With scalar-relativistic r²SCAN, we obtain for an isolated Sn⁰–Pb⁰ atom pair (lowest electronic state found, classical scattering by the repulsive part of the potential, Sn striking Pb at rest, by laboratory energy) (remark: not checked against measurements) a cross-section for nuclear stopping at an energy of 157 eV of 428 eV Å², a cross-section for nuclear stopping at an energy of 472 eV of 857 eV Å², a cross-section for nuclear stopping at an energy of 1573 eV of 1670 eV Å² and a cross-section for nuclear stopping at an energy of 4719 eV of 2800 eV Å². Calculations on an isolated pair of neutral Tc and Hg atoms (lowest electronic state found, classical scattering by the repulsive part of the potential, Tc striking Hg at rest, by laboratory energy) with scalar-relativistic r²SCAN (remark: not checked against measurements) yield a cross-section for nuclear stopping at an energy of 149 eV of 359 eV Å², a cross-section for nuclear stopping at an energy of 446 eV of 692 eV Å², a cross-section for nuclear stopping at an energy of 1488 eV of 1350 eV Å² and a cross-section for nuclear stopping at an energy of 4464 eV of 2280 eV Å². With scalar-relativistic r²SCAN, we obtain for an isolated Cu⁰–Cs⁰ atom pair (lowest electronic state found, classical scattering by the repulsive part of the potential, Cu striking Cs at rest, by laboratory energy) (remark: not checked against measurements) a cross-section for nuclear stopping at an energy of 148 eV of 285 eV Å², a cross-section for nuclear stopping at an energy of 443 eV of 547 eV Å², a cross-section for nuclear stopping at an energy of 1478 eV of 1030 eV Å² and a cross-section for nuclear stopping at an energy of 4434 eV of 1640 eV Å². With scalar-relativistic r²SCAN, we obtain for an isolated Co⁰–Ru⁰ atom pair (lowest electronic state found, classical scattering by the repulsive part of the potential, Ru striking Co at rest, by laboratory energy) (remark: not checked against measurements) a cross-section for nuclear stopping at an energy of 271 eV of 461 eV Å², a cross-section for nuclear stopping at an energy of 814 eV of 901 eV Å², a cross-section for nuclear stopping at an energy of 2715 eV of 1730 eV Å² and a cross-section for nuclear stopping at an energy of 8145 eV of 2810 eV Å².